Simulation summary

Compound & Space group & Functional & Result \\
\hline
BaLaNbNiO$_{6}$ & P1, triclinic & DFT-HSE06 & max abs(m) in Ni atomic spheres 1.72 Bohr magnetons \\
RbTl$_{2}$MoF$_{6}$ (rubidium thallium molybdenum fluoride) & P2$_{1}$/c, monoclinic & DFT-HSE06 & max abs(m) in Mo atomic spheres 1.76 Bohr magnetons \\
Ra$_{2}$MnNbO$_{6}$ (radium manganese niobium oxide) & I4/mmm, tetragonal & DFT-HSE06 & max abs(m) in Mn atomic spheres 3.35 Bohr magnetons \\
Na$_{6}$Mn$_{2}$V$_{4}$O$_{15}$ (sodium manganese vanadium oxide) & P2/c, monoclinic & DFT-HSE06 & max abs(m) in Mn atomic spheres 4.19 Bohr magnetons \\
ZnMn3O7·3H2O & R-3 & DFT-HSE06 & max abs(m) in Mn atomic spheres 2.62 Bohr magnetons \\
ScV$_{2}$O$_{6}$ (scandium vanadium oxide) & Cm, monoclinic & DFT-HSE06 & max abs(m) in V atomic spheres 0.70 Bohr magnetons \\
CoIn$_{2}$O$_{8}$Te & Cmmm, orthorhombic & DFT-HSE06 & max abs(m) in Co atomic spheres 2.40 Bohr magnetons \\
ClFe$_{3}$Na$_{2}$O$_{14}$P$_{4}$Rb & C2/c, monoclinic & DFT-HSE06 & max abs(m) in Fe atomic spheres 3.46 Bohr magnetons \\
AgB$_{2}$O$_{4}$ & I$\bar{4}$2d, tetragonal & DFT-HSE06 & max abs(m) in Ag atomic spheres 0.54 Bohr magnetons \\
PdIrO$_{4}$ (palladium iridium oxide) & P2/m, monoclinic & DFT-HSE06 & max abs(m) in Ir atomic spheres 0.52 Bohr magnetons; max abs(m) in O atomic spheres 0.14 Bohr magnetons \\
Na$_{2}$SrPaF$_{8}$ (sodium strontium protactinium fluoride) & I$\bar{4}$m2, tetragonal & DFT-HSE06 & max abs(m) in Pa atomic spheres 0.83 Bohr magnetons \\
C$_{2}$K$_{2}$NiO$_{6}$ & R$\bar{3}$m, rhombohedral & DFT-HSE06 & max abs(m) in Ni atomic spheres 1.77 Bohr magnetons \\